Calculated properties

Compound & Symmetry & System & Method & Remark & Principal titanium-47 hyperfine parameter closest to zero [MHz] & ⁴⁷Ti hyperfine matrix eigenvalue with the second-largest absolute value [MHz] & Principal value of A(⁴⁷Ti) with the largest magnitude [MHz] & Core-polarization contribution to the ⁴⁷Ti isotropic hyperfine coupling [MHz] \\
\hline
aluminium nitride (AlN) & - & Hf_Al–Ti_Al, charge +1, spin 1/2, about Cs symmetry, nucleus: Ti with 4 N at 1.94 to 2.08 Å, part of the defect and with the most spin & HSE06 & transition-metal guests' couplings missed their lab check; much of the isotropic part may be the PAW potential's error; the orbital term is left out, and may be large & 14.9 & 29.5 & 65.9 & 51.7 \\
ordered Hf0.5Zr0.5O2 & Pc, no. 7 & Al_Zr–Ti_Hf, polar orthorhombic phase, Hf and Zr in alternate (001) planes, charge 0, spin 1/2, about C1 symmetry, nucleus: Ti with 7 O at 1.89 to 2.60 Å, part of the defect, 3.21 Å from the atom with the most spin & HSE06 & transition-metal guests' couplings missed their lab check; a lower, rearranged state exists & -0.03 & 0.40 & 0.41 & -0.21 \\
rutile titania & P4_2/mnm, no. 136 & Os_Ti defect, charge 0, spin 1, about D2h symmetry, nucleus: Ti with 6 O at 1.92 to 1.97 Å, 3.59 Å from the atom with the most spin, mean of 4 alike & HSE06 & hardly checked against measurements for such a metal & 0.27 & 0.40 & 0.55 & 0.07 \\
monoclinic hafnium dioxide & - & C_O–Ti_Hf, charge -1, spin 1/2, on the O site with 4 Hf at a mean 2.20 Å, about C1 symmetry, nucleus: Ti with 6 O at 1.93 to 2.36 Å and 1 C at 1.98 Å, part of the defect, 1.98 Å from the atom with the most spin & HSE06 & transition-metal guests' couplings missed their lab check; this charge is never the stable one; much of the isotropic part may be the PAW potential's error; the orbital term is left out, and may be large & 0.30 & 1.90 & 2.51 & -2.35 \\